Computed values

According to transition-state theory on optB88-vdW//r²SCAN+rVV10 (no better than guessing on published processes), the initial uptake of Si2Cl6 with no inhibitor on bare Cu(111) against SiOCH (modelled by methylated amorphous SiO₂ with 2.8 Si-CH₃ and 1.4 OH per nm²) (precursor at 10 Pa) (remark: r2SCAN+rVV10 missed its lab check on sticking probabilities; first steps on ideal surfaces, not a film's selectivity; one patch of a glass that a learned potential made; the limits are for a further step that takes 1 s or no time; the slab may have a lower form; this approach missed its lab check on selectivity; uptake on Cu(111) may be too low) has a log10 uptake-rate ratio, Cu(111) over SiOCH, at 550 °C (lower bound) of -0.7 and an upper limit of the log10 uptake-rate ratio Cu(111)/SiOCH at 550 °C of 1.5.